Formula & Symmetry & Case & Method & Remark & Result \\
\hline
Mn$_2$SSe & #187 & - & GGA-PBEsol & doubtful & N(E) within ~0.2 eV of E$_F$ 0.188 states/eV per atom \\
Fe$_3$Mg$_3$As$_4$ & #215 & - & GGA-PBE & not the ground state; doubtful & N(E) within ~0.2 eV of E$_F$ 0.564 states/eV per atom \\
Al$_2$CaSi$_2$ & #164 & on the lattice of SrAl2Si2 & GGA-PBE & - & N(E) within ~0.2 eV of E$_F$ 0.107 states/eV per atom \\
MnPTe3 & - & sheet & LDA (VWN) & - & N(E) within ~0.2 eV of E$_F$ 0.876 states/eV per atom; spin polarization near the Fermi level -52.96 %; largest single-site spin moment (m$_{max}$) 1.655 μB \\
CuAl$_3$ & #221 & - & GGA-PBEsol & doubtful & N(E) within ~0.2 eV of E$_F$ 0.359 states/eV per atom; average v$_F$ 12.13 10⁵ m/s \\
Ca$_6$SiGeN$_2$ & #225 & - & GGA-PBEsol & - & N(E) within ~0.2 eV of E$_F$ 0.804 states/eV per atom; isotropic shear modulus μ (Hill approximation) 41.31 GPa; Young's modulus E in the Hill approximation 101.2 GPa; elastic stiffness c11 110.7 GPa; elastic stiffness c12 36.45 GPa; elastic stiffness c44 44.38 GPa \\
W$_2$NbS$_5$Se & - & two-dimensional (2D) nanosheet, +1.5% uniaxial strain along a shortest lattice vector & GGA-PBE & - & N(E) within ~0.2 eV of E$_F$ 0.337 states/eV per atom; strain energy 2.396 meV per atom; uniaxial membrane stress (negative in compression) 1.718 N/m \\
NbZrN$_2$ & #187 & +3.6% uniaxial strain along [11-20] & GGA-PBE & - & N(E) within ~0.2 eV of E$_F$ 0.434 states/eV per atom; average v$_F$ 4.123 10⁵ m/s; strain energy 18.31 meV per atom; uniaxial stress (+ tensile, − compressive) 14.01 GPa \\